Computed values

r2SCAN meta-GGA predicts that Cu3Au-type PtCu3 (+2% strain applied along the [110] axis) (remark: without LO-TO splitting) has an ω_max(Γ) of 233 cm-1.